Simulation summary

* monoclinic HfO2 (P21/c, #14), F-vacancy pair (F_O–V_Hf): HSE06 (remark: the host may rearrange around F_O–v_Hf(-1)) net spin moment (charge -1) 0 μB
* HfZrO4 (Pc), La on Zr's site next to Ta on Hf's site, an ordered alloy: HSE06 (remark: some electrons of La_Zr–Ta_Hf(-4) may be the host's own) net spin moment (charge -4) 0 μB
* Si, C-Pt pair (C_Si–Pt_Si): HSE06 net spin moment (charge 0) 0 μB, net spin moment (charge -1) 1 μB
* alpha-quartz SiO2 (P3221, #154), O monovacancy: HSE06 net spin moment (charge +2) 0 μB, net spin moment (charge 0) 0 μB, net spin moment (charge -1) 1 μB
* GaN, Fe-H pair (Fe_Ga–H_i): HSE06 net spin moment (charge +1) 5 μB, net spin moment (charge 0) 4 μB